Simulation summary

| Formula | Case | Method | Remark | Core-level Al 2p3/2 binding energy (from the vacuum level of the adsorbate-free surface, calibrated to one measured line) [eV] |
|---|---|---|---|---|
| clean α-Al2O3(0001) surface | surface Al atom (bonded to 3 O, and to O of the adsorbate; 0.3 Å above the adsorbate-free surface's top heavy atom) beside intact adsorbed MoOCl4, θ = 0.73 nm⁻² | r²SCAN ΔSCF on r²SCAN+rVV10 geometries | its lab check passed, but had no case like this; partly dissociated, with a bond stretched by over 18%; its calibration, in a metal, may not carry over; a bond of the surface opens | 78.81 |